DFT results

Calculations on a C atom (in C4H12N2Sn; bonded to 3 H and N; one of 4 alike) of the adsorbed product of the step O-H* + O-Sn(NMe2)3* → (O)2Sn(NMe2)2* + HNMe2 (earlier: Sn(NMe2)4 binds at O-H and loses NMe2 as HNMe2) on a-InGaZnO₄ (6.9 OH/nm²) (coverage = 0.86/nm2) with PBEsol ΔSCF on r2SCAN+rVV10 geometries (remark: not checked against measurements; one small patch, and a learned potential made the glass; the surface is metastable, as it has a lower form; the product may have lower forms) yield a core-level C 1s binding-energy shift (relative to C bonded to 3 H and N in gaseous Sn(NMe2)4) of -1.05 eV.
With r2SCAN meta-GGA, we obtain for Zn-doped m-Hf₀.₅Zr₀.₅O₂ (P21/c), 3.12 cat% Zn, with 1.56% compensating O vacancies (polar-phase (111) in-plane lattice, ε_∥ = +2%, this phase in its lowest-energy epitaxial orientation, single quasirandom Zr₁₆Hf₁₅ZnO₆₃ supercell) (remark: not checked against measurements) a mean static permittivity (at fixed strain) of 20.2, a static permittivity normal to the film (at fixed strain, with its long axis at about 55° to the film's normal, its twofold axis at about 55° to the film's normal and the normal within its obtuse angle) of 21.3, a mean optical permittivity of 4.81, a lowest principal static permittivity (at fixed strain) of 17.1, a middle principal static permittivity (at fixed strain) of 21.3 and a highest principal static permittivity (at fixed strain) of 22.1.
With HSE06 hybrid DFT, we obtain for C replacing O adjacent to Fe replacing Ga (C_O–Fe_Ga) in β-gallium(III) oxide (charge +3, spin 2, on the Ga site with 6 O at a mean 2.00 Å and the O site with 3 Ga at a mean 1.87 Å, about Cs symmetry, nucleus: Ga with 3 O at 1.82 to 1.91 Å, 2.64 Å from the atom with the most spin, mean of 2 alike) (remark: the isotropic part lacks core polarization) a principal ⁶⁹Ga hyperfine value (smallest in size) of 1.56 MHz, a principal ⁶⁹Ga hyperfine value (middle in size) of 1.68 MHz and a principal ⁶⁹Ga hyperfine value (largest in size) of 6.32 MHz.
Calculations on [VO(C₂H₅O₇P₂)(OH)(H₂O)₂]2- (solvent: water) (distorted octahedral, doublet, ligand bound by 2 phosphoryl O, protonated at alcohol O and phosphoryl O; ligand, in any protonation state: 1-hydroxyethane-1,1-diphosphonate) with B3LYP-D4/C-PCM with no outer waters yield a highest harmonic wavenumber of 3823 cm-1.
With r2SCAN+rVV10, we obtain for a Ru atom (in O4Ru; bonded to 4 O) of reacted RuO4 (inserted into a surface bond) on Ge(100)-(2×1), with one Cl on each dimer atom (coverage 0.78 per nm²) (remark: other products may be lower) a shortest bond length Ru-O of 1.63 Å, a longest bond length Ru-O of 2.10 Å and a height above the adsorbate-free surface's top heavy atom of -0.7 Å.
Calculations on a Ge dangling bond back-bonded to three Ge atoms near the GeO₂/Ge(111) interface (1.0 Å into the Ge from interface 1, total charge 0, reaction: Ge• + H2 → Ge-H + H) with RPBE (remark: one path at one site in one model; the released atom ends up bonded, not free; may include a change elsewhere in the stack; the reactants have a lower arrangement; not checked against measurements) yield a forward barrier of 0.89 eV and a reaction energy (final less initial state) of 0.16 eV.
Calculations on gaseous Y(iPr)Cl2⁺ (doublet, cation of: dichloro(isopropyl)yttrium) with ωB97X-D3(BJ) yield a Hirshfeld charge on the Y atom of 0.91 e, a Hirshfeld charge on the isopropyl ligand of 0.52 e, a Hirshfeld charge on each Cl atom of -0.21 e, a Hirshfeld spin population on the Y atom of 0.12, a Hirshfeld spin population on the isopropyl ligand of 0.86 and a Hirshfeld spin population on each Cl atom of 0.01.
With RPBE ΔSCF on r2SCAN+rVV10 geometries, we obtain for a C atom (bonded to H and 2 C; one of 2 alike) of intact adsorbed pyrrole on distorted, bare (100) slab of cubic TaN (coverage = 0.65/nm2) (remark: its lab check passed, but had no case like this; the thin slab distorts; the surface is metastable, as it has a lower form; the slab is probably too thin, so it may be 0.4 eV off) a core-level C 1s binding energy (from the Fermi level, calibrated to one measured line) of 284.59 eV.
With r2SCAN+rVV10, we obtain for perovskite-type BaTiO₃ co-doped on the Ti sublattice with 1 Mg and 2 Nb per 8 formula units (most stable configuration found, fully relaxed, monoclinic Cm, pseudocubic a ≤ b ≤ c) (remark: this method missed its lab check; the cell is polar, so this may be a frozen ferroelectric's response) a soft-mode frequency along a of 96 cm-1, a soft-mode frequency along b of 136 cm-1, a soft-mode frequency along c of 136 cm-1, a soft-mode share of the ionic permittivity along a of 0.72, a soft-mode share of the ionic permittivity along b of 0.13 and a soft-mode share of the ionic permittivity along c of 0.13.
With r2SCAN-D4/SMD//B3LYP-D4, we obtain for the aqueous cleavage of the Si-O bond of Si(CH3)2-O in the ring Si(CH3)2O(SiH2O)3 (a cluster model of a low-k organosilicate) by F⁻ (microsolvated by 3 extra waters, 1 mol/L etchant, associative route) (remark: this method missed its lab check) a Gibbs energy barrier at 25 °C (largest rise from the reactants or any minimum reached first) of 76.2 kJ/mol and a log10 of the Eyring rate per bond in s⁻¹ (25 °C, 1 mol/L of etchant) of -0.5.
Calculations on an O atom (bonded to 3 In and 1 Zn; 3.62 Å from the defect) at an O vacancy (charge +2; the missing O was bonded to 4 In; nearest metals In at 2.0 Å, In at 2.2 Å, In at 2.3 Å, In at 2.3 Å and Ga at 3.4 Å) in amorphous In-Ga-Zn-O (In:Ga:Zn = 10:1:1) with r2SCAN meta-GGA (remark: not checked against measurements; a learned potential made the glass; without the cell's charged background, about 0.2 eV higher per unit of positive charge; with the core hole its sign may differ) yield an initial-state O 1s binding-energy shift (relative to its element's mean in the defect-free film) of 0.16 eV and an initial-state O 1s binding-energy shift (relative to the same atom without the defect) of -0.52 eV.
Calculations on GaP (space group F-43m) doped with Se to 1.5×10²¹ cm⁻³ (6.25% substitution of P) (non-SOC calculation, ordered array of neutral impurities, host at its undoped r2SCAN lattice constants) with LAK on r2SCAN geometries (remark: not checked against measurements) yield a Fermi level above the conduction band edge (undoped host with as many electrons in rigid bands) of 0.308 eV and a density of states at the Fermi level (undoped host with as many electrons in rigid bands) of 9.9e+21 per eV per cm³.